Within LDA, cesium hexafluoroiridate(IV) (#225) is found to have a net spin moment of 0.10 Bohr magnetons per atom.